CsSO<sub>2</sub>F in Pnma
functional: phonons at Γ and the response to a field (r2SCAN)
relative permittivity ε<sub>r</sub> (static, AMSET input): 5.5
effective energy of the polar optical phonons: 21 meV

Cu<sub>2</sub>ZnGeSe<sub>2</sub>S<sub>2</sub> in Pmn2<sub>1</sub>
functional: phonons at Γ and the response to a field (r2SCAN)
relative permittivity ε<sub>r</sub> (static, AMSET input): 10.9
effective energy of the polar optical phonons: 30 meV

Mg<sub>2</sub>CdZn<sub>2</sub>Se<sub>5</sub> in Imm2
functional: phonons at Γ and the response to a field (r2SCAN)
relative permittivity ε<sub>r</sub> (static, AMSET input): 8.4
effective energy of the polar optical phonons: 31 meV

Sc<sub>2</sub>GeTe<sub>4</sub> in C2/m, temperature: 300, carriers: electrons, doping: 19
functional: phonons at Γ and the response to a field (r2SCAN+rVV10)
relative permittivity ε<sub>r</sub> (static, AMSET input): 47.9
effective energy of the polar optical phonons: 20 meV